DFT results

Task: estimate the GGA-PBEsol result for the (3 3 1) surface plane of ZrCu4Ag in F-43m.
Answer: surface energy σ 2.01 J m-2

Task: estimate the r2SCAN meta-GGA result for the (121) surface of forsterite (Mg2SiO4) in Pnma.
Answer: surface energy σ 1.53 J m-2

Task: estimate the r2SCAN meta-GGA result for the (102) surface of Bi4O4Se3 in Amm2.
Answer: surface energy σ 0.42 J m-2

Q: What does r²SCAN+rVV10 give for the (1 1 0) surface plane of SrAgSn3 in I4mm?
A: The surface energy σ is 0.67 J m-2.

Task: estimate the r2SCAN meta-GGA result for the (11-21) surface plane of CaCu5-type ThFe5.
Answer: surface energy σ 1.95 J m-2

Q: What does r2SCAN meta-GGA give for the (3 1 1) surface plane of Heusler LiAg2Sn in Fm-3m (remark: perhaps lowered by a distortion)?
A: The surface energy σ is 0.79 J m-2.

Task: estimate the r2SCAN meta-GGA result for the (22-1) surface of YWN3 in C2/c (remark: perhaps lowered by a distortion).
Answer: surface energy σ 1.31 J m-2

Task: estimate the r2SCAN meta-GGA result for the (10-14) surface plane of BaCa7Ta12O38 in R3.
Answer: surface energy σ 0.94 J m-2

Q: What does r2SCAN meta-GGA give for the (112) surface of ZnIn2SnN4 in I-42m (remark: may be polar)?
A: The surface energy σ is 1.76 J m-2.

Task: estimate the r2SCAN meta-GGA result for the (11-21) surface of ScNi5 in P6/mmm.
Answer: surface energy σ 2.12 J m-2

Q: What does r²SCAN+rVV10 give for the (2 1 -3) surface plane of C6ON4 in P21/c?
A: The surface energy σ is 0.16 J m-2.

Task: estimate the r2SCAN meta-GGA result for the (1 1 0) surface plane of Hf6Ir7Al16 in Fm-3m.
Answer: surface energy σ 2.00 J m-2

Task: estimate the r2SCAN meta-GGA result for the (0 1 1) surface plane of Pd4Te in Fdd2.
Answer: surface energy σ 1.01 J m-2

Q: What does r2SCAN meta-GGA give for the (2 0 1) surface plane of vigezzite (CaNb2O6)?
A: The surface energy σ is 0.83 J m-2.

Task: estimate the GGA-PBEsol result for the (2 0 3) surface plane of Ti2ZnAl in P4/mmm.
Answer: surface energy σ 2.04 J m-2

Q: What does GGA-PBEsol give for the (1 0 0) surface plane of Zr6Cu7Zn16 in Fm-3m?
A: The surface energy σ is 1.74 J m-2.

Task: estimate the r²SCAN+rVV10 result for the (1 0 0) surface plane of ordered In0.5Al0.5Sb in P-4m2.
Answer: surface energy σ 0.65 J m-2

Q: What does GGA-PBEsol give for the (21-30) surface plane of Hf6FeGa2 in P-62m (no spin)?
A: The surface energy σ is 1.99 J m-2.

Task: estimate the r2SCAN meta-GGA result for the (001) surface of Pd4SnSb in Pnma.
Answer: surface energy σ 1.03 J m-2

Q: What does r2SCAN meta-GGA give for the (0 0 1) surface plane of Fe13Co3 in P4/mmm?
A: The surface energy σ is 2.64 J m-2.

Task: estimate the r2SCAN meta-GGA result for the (1 0 0) surface plane of Li3MnGa4 in I4/mmm.
Answer: surface energy σ 0.60 J m-2

Task: estimate the r2SCAN meta-GGA result for the (001) surface of CuGe12Si16P3 in P1 (remark: may be polar).
Answer: surface energy σ 1.09 J m-2

Q: What does r2SCAN meta-GGA give for the (0001) surface plane of RbAu3Se2 in P-3m1 (remark: may be polar)?
A: The surface energy σ is 0.40 J m-2.

Task: estimate the r²SCAN+rVV10 result for the (110) surface of pyrite-type PtP2 in Pa-3.
Answer: surface energy σ 2.26 J m-2